Calculated properties

La at Hf's lattice site in an m-HfO2(010) stack between W(110) electrodes, in m-HfO2, 10.5 Å from the outermost atomic plane of the electrode at interface 1, coordinated by 7 O, 9.4×10¹³ cm⁻²
functional: r²SCAN
remark: one site in one model
charge state at the electrode Fermi level: -1 e
electron transfer to the electrode from the defect (QTAIM/Bader), number of electrons: -0.27
Bader effective charge of the La atom (negative = electrons gained): 2.14 e
nearest-neighbour distance of the La atom (La–O): 2.24 Å